Computed values

Electrons in orthorhombic SnCoCuS₄ (space group Imma) was studied in r2SCAN with spin–orbit coupling (remark: The undoped crystal's own electrons and holes change the coefficient by 10 μV/K or more up to 10¹⁹ per cm³ at 600 K and up to 10²⁰ at 900 K, and the second set's often at heavier doping and lower temperature too. Those values hang on the gap, and on giving electrons and holes the same relaxation time. r2SCAN usually makes a gap too narrow), where its Seebeck coefficient at 600 K and a carrier concentration of 1e+18 cm⁻³ equals -380 μV/K, its Seebeck coefficient at 600 K and a carrier concentration of 1e+19 cm⁻³ equals -468 μV/K, its Seebeck coefficient at 600 K and a carrier concentration of 1e+20 cm⁻³ equals -287 μV/K and its Seebeck coefficient at 600 K and a carrier concentration of 1e+21 cm⁻³ equals -122 μV/K.